Computed values

interstitial H near the interface of amorphous HfO2 on monolayer WSe2 (0.4 Å into the monolayer WSe2 from interface 2, bonded to 1 O at charge +1, bonded to 1 Hf at charge -1) was studied in TASK (remark: one site in one model; a metastable level in HSE06; the same calculation in HSE06 missed its lab check), where its transition level above valence band of monolayer WSe2 (0/-1) equals 0.59 eV.

an O vacancy near the interface of amorphous Al2O3 on monolayer WSe2 (2.1 Å into the amorphous Al2O3 from interface 2, at a site bonded to 3 Al) was studied in TASK (remark: one site in one model; one charge is only metastable; the same calculation in HSE06 missed its lab check), where its transition level above valence band of monolayer WSe2 (+1/0) equals -0.54 eV.